First-principles data

AlB2-type YSi2, point defect Al_{Si}, sublattice concentration 1/24
functional: DFT (PBEsol)
substitutional energy: 0.0 eV

Al4PAsSb2 [P3m1], point defect Ga_{Al} (next to 1 As and 3 Sb), sublattice concentration 1/36
functional: r2SCAN+D3(BJ)-ATM
substitutional energy: 0.1 eV

Li2MgIr [P-43m], point defect Cd_{Mg} (next to 4 Ir, 4 Li and 6 Mg), sublattice concentration 1/8
functional: r2SCAN meta-GGA
substitutional energy: 0.5 eV

Cu2CdGeSe3Te [Cm], point defect P_{Te}, sublattice concentration 1/4
functional: DFT-LDA
remark: doubtful: it includes the strain energy of another functional's geometry
substitutional energy: 0.4 eV

CaCrF5 [C2/m], Mn substituting for Cr (site 1 of 2), 1 in 4
functional: DFT (PBEsol)
remark: doubtful: two programs disagree under PBEsol
substitutional energy: 1.1 eV

ZrPdSi [Pnma], point defect Sn_{Pd}, sublattice concentration 1/8
functional: WC
remark: doubtful: it includes the strain energy of another functional's geometry
substitutional energy: 2.5 eV

A15 Ta3Sn, point defect W_{Sn}, sublattice concentration 1/8
functional: DFT (PBEsol)
substitutional energy: -0.2 eV

Pd13Te3 [Fd-3m], point defect P_{Te} (site 1 of 2), sublattice concentration 1/6
functional: r2SCAN meta-GGA
substitutional energy: -0.9 eV

Be2Si2P3As [C2], point defect Te_{As}, sublattice concentration 1/6
functional: DFT (PBEsol)
substitutional energy: 1.2 eV

SrCu3O4 [Cmmm], point defect Ag_{Cu} (site 1 of 2), sublattice concentration 1/12
functional: DFT (PBEsol)
substitutional energy: 1.1 eV

Mg2Zn2S3Se [R3m], point defect Cu_{Zn} (next to 4 S), sublattice concentration 1/8
functional: HSE06 hybrid DFT
remark: doubtful: it includes the strain energy of another functional's geometry
substitutional energy: 2.0 eV

1T-VS2, point defect Sn_{V}, sublattice concentration 1/9
functional: MACE-MPA-0 (machine-learned potential)
remark: doubtful: it includes the strain energy of another functional's geometry
substitutional energy: 2.3 eV